Computed values

DFT (r2SCAN) predicts that a Zn atom (bonded to 4 O; 2.47 Å from the defect) at an O vacancy holding two H (charge +2; as one H on metal and a hydroxyl; the missing O was bonded to 1 In, 1 Ga and 2 Zn; nearest metals Ga at 1.8 Å, In at 2.1 Å, Zn at 2.4 Å, Zn at 2.5 Å and In at 3.5 Å) in a-InGaZnO<sub>4</sub> (cooling rate 270 K/ps) (remark: not checked against measurements; a learned potential made the glass; without the cell's charged background, about 0.2 eV higher per unit of positive charge; with the core hole its sign may differ) has a ΔE<sub>B</sub>(Zn 1s, initial state) with respect to the pristine-film Zn average of 0.53 eV and an initial-state Zn 1s core-level binding energy shift relative to the same atom in the defect-free structure of 0.11 eV.